{"compound": "IrO₆Sc₂", "space_group": "P321", "system": "gap: HSE06, wavelength: 329, period: 90, width: 27, height: 135", "method": "Meep, on r2SCAN with the gap of HSE06", "wire-grid polarisation extinction ratio for 329 nm light [dB]": 15.2, "transmission of the wire grid at 329 nm [%]": 70}